Fe2Co2PtNi [Amm2, orthorhombic], (010) facet, 5.5 Å thin film by GGA-PBEsol => surface energy 2.69 J/m²
MnP-type platinum monosilicide, (100) facet, 5.6 Å thin film by revPBE (remark: doubtful: it includes the strain energy of another functional's geometry) => surface energy 1.38 J/m²
Ti3NbN4 [I4/mmm, tetragonal], (100) facet, 10.7 Å thin film by GGA-PBE => surface energy 1.18 J/m²
BaMn2Sb2 [I4/mmm, tetragonal], (101) facet, 4.2 Å thin film by GGA-PBEsol (remark: not the ground state) => surface energy 0.75 J/m²
NaAgCl2 [P4/mmm, tetragonal], (110) facet, 11.0 Å thin film by LDA (remark: doubtful: it includes the strain energy of another functional's geometry) => surface energy 0.31 J/m²
L10 NiFe, (110) facet, 5.2 Å thin film by GGA-PBEsol => surface energy 2.75 J/m²
WCoB [Pnma, orthorhombic], (001) facet, 9.8 Å thin film by SevenNet-0 (machine-learned potential) => surface energy 3.74 J/m²
AuCu3-type ScIn3 [Pm-3m, cubic], (111) facet, 10.3 Å thin film by GGA-PBE (remark: doubtful: it includes the strain energy of another functional's geometry) => surface energy 0.50 J/m²
tin(IV) oxide (SnO2) [P3_221, trigonal], (0001) facet, 8.3 Å thin film by MS2 (remark: doubtful: it includes the strain energy of another functional's geometry) => surface energy 0.49 J/m²
Zn2SSe [Cm, monoclinic], (010) facet, 9.7 Å thin film by GGA-PBE (remark: doubtful: it includes the strain energy of another functional's geometry) => surface energy 0.45 J/m²
orthorhombic ZnSb [Pbca], (010) surface, 7.8 Å film by LDA => surface energy 0.48 J/m²
CdGePAs [R3m, rhombohedral], (11-20) facet, 4.1 Å thin film by MACE-MPA-0 (machine-learned potential) => surface energy 0.20 J/m²
calcium boride (CaB6) [Pm-3m, cubic], (110) facet, 11.7 Å thin film by r²SCAN => surface energy 3.14 J/m²
Ga3AsSb2 [P3m1, trigonal], (11-20) facet, 8.5 Å thin film by PBE+D3 (remark: doubtful: it includes the strain energy of another functional's geometry) => surface energy 0.59 J/m²
monoclinic copper germanium sulphide, (010) facet, 11.1 Å thin film by LDA (remark: doubtful: it includes the strain energy of another functional's geometry) => surface energy 0.63 J/m²
metallic silver (Ag), (111) facet, 16.4 Å thin film by SCC-DFTB (tight binding) => surface energy 1.08 J/m² [experimental value: Ag (Fm-3m): mean surface energy = 1.14 J/m² (crystal-vapor)]